Simulation summary

Within r2SCAN+rVV10, the (1 1 0) surface of schafarzikite-type zinc antimonite is found to have an IP of 6.43 eV.
The (1 1 1) surface of SrY2Te4 (P2/m, #10) was studied in r2SCAN+rVV10, where its IP equals 5.15 eV.
Within DFT (r2SCAN), the (1 1 0) surface of Al2GeSe (I-42d, #122) is found to have an IP of 5.19 eV.
The (121) surface of GdCrO3 (Pnma) was studied in DFT (r2SCAN), where its IP equals 5.06 eV.
The (021) surface of K4P3 (Cmcm) was studied in DFT (r2SCAN), where its IP equals 1.30 eV.
The (0001) surface of In2HfF6 (P-3m1, #164) was studied in DFT (r2SCAN), where its IP equals 4.39 eV.
The (11-20) surface of Ba3SeO6 (R-3, #148) was studied in DFT (r2SCAN), where its IP equals 5.27 eV.
Within DFT (r2SCAN), the (1 1 0) surface of cubic cadmium sulfide (F-43m, #216) is found to have an IP of 6.26 eV. When CdS (phase not stated) is measured, the ionisation energy is 6.7 eV (single crystal, (110) face, 1x1 surface).
Within r2SCAN+rVV10, the (1 0 0) surface of potassium plumbate (K2PbO3) (Cmc2_1, #36) is found to have an IP of 3.95 eV.
Within DFT (r2SCAN), the (11-20) surface of InGaAsP (R3m, #160) is found to have an IP of 5.11 eV.